Calculated properties

Compound, Symmetry, Case, experiment, Method, Remark, Result
Heusler AlFe2V, -, C_i center, -, r2SCAN, may include the filling of a band, C binding energy (one added atom) -2.64 eV
N2TiZr, R-3m, -, -, r2SCAN, -, average volume per atom 10.8 A^3/atom
CsNi4Sb2Ta3, P4/nmm, -, -, r2SCAN+rVV10, -, total magnetic moment per atom 0.00 μB per atom
Zn4In2O7, P63/mmc, -, -, r2SCAN, -, incompressibility 151 GPa
GeLaOs2Si, I4mm, -, -, r2SCAN, -, incompressibility 138 GPa
As2Ca3Ga2S2, R-3m, -, -, r2SCANh, -, average volume per atom 22.9 A^3/atom
NdO4Ta, P2_1/c, -, -, DD-r2SCANH, 4f levels left out, calculated band-gap energy 5.98 eV
CdPt4S5, I-4m2, -, -, r2SCAN+rVV10, -, incompressibility 123 GPa
H3La2N3, C2/m, -, -, r2SCAN, -, average volume per atom 14.6 A^3/atom
Ca11Mg32NaRh16, P4mm, (001)-oriented surface, -, r2SCAN, -, surface formation energy 0.93 J/m²
beta-GaLiO2, -, -, -, r2SCAN, -, total magnetic moment per atom 0.00 μB per atom
Mg5Pd2Pt4Tl, P4/mmm, (001)-oriented surface, -, r2SCAN, "on (001), S nearest to Tl, H to Pd", r2SCAN activation energy for H2S dissociation from the gas phase 0.55 eV; r2SCAN activation energy for dissociation of adsorbed H2S 0.69 eV; transition-state energy ETS for dissociative adsorption of H2S (r²SCAN) 0.55 eV
Hf5O12Ti, P1, -, -, r2SCAN, -, total magnetic moment per atom 0.00 μB per atom
WAs2Te2, P3m1, -, -, optB86b-vdW, -, total magnetic moment per atom 0.00 μB per atom
Bi7GdGe7MnTe20, Cm, -, -, HSE06, -, calculated minimum direct band gap 1.01 eV
AlTi6O3, P63/mmc, -, -, PBEsol, -, average volume per atom 12.2 A^3/atom
Ru2WZn, Fm-3m, -, -, PBEsol, -, formation energy from the elements -0.11 eV/atom
3R-WS2, R3m, -, density 7.73 g/cm³ (3R), r2SCAN+D4, -, mass density 7.53 g/cm3; energy above the convex hull of competing phases -673 meV atom⁻¹
Ba3O5Ti, P4/nmm, -, -, r2SCAN, -, formation energy from the elements -3.02 eV/atom
AlCaCsTe3, Cmcm, -, -, HSE06, -, calculated minimum direct band gap 2.01 eV; calculated Eg (with SOC) 1.85 eV
Os2SiTa, Fm-3m, -, -, r2SCAN, -, calculated band-gap energy 0.00 eV
La12Nb4O27Se, P1, -, -, r2SCAN, -, mass density 6.16 g/cm3; energy above the convex hull of competing phases 45 meV atom⁻¹; E_coh 6.95 eV/atom
Ge2N8SiTiZn4, P2, -, -, GLLB-SC, -, calculated difference between the direct and fundamental band gaps (GLLB-SC) 0.23 eV
Sc2NiGe6, Cmce, interstitial H, -, r2SCAN, -, H binding energy (one added atom) -0.58 eV; volume change on inserting one H atom 1.4 Å³; net cell magnetic moment change ΔM for one added H atom 0.00 μB